Formula	Symmetry	Functional	ΔHf [eV atom⁻¹]
C6HI2N3O6	C2, monoclinic	r2SCAN+D3(BJ)	-0.02
Sr2PtGe	R3m	HSE06	-0.76
AsCsK2O4	I-42m, tetragonal	MACE-MPA-0 (machine-learned potential)	-1.81
Bi2MnO6	P-31m, trigonal	PBEsol	-1.02